Cl6 Fr2 Sc1 Tl1 (No. 225) by PBEsol+SOC -> volume per atom 32.8 A^3/atom
Co1 Si1 Ti1 (No. 189) by optB88-vdW -> volume per atom 13.1 A^3/atom
Hf6 N2 O1 (No. 162) by r²SCAN+rVV10 -> volume per atom 15.1 A^3/atom
Hg1 Mg2 Se1 Te3 Zn1 (No. 38) by DFT (PBEsol) -> volume per atom 30.4 A^3/atom